DFT results

A molybdenum-for-zirconium substitution in ZrSiO4 (zirconium orthosilicate) [I41/amd] was studied in r²SCAN (remark: the spin is unsure), where its local moment on the Mo atom (charge -1, in its PAW sphere) equals 2.58 μB.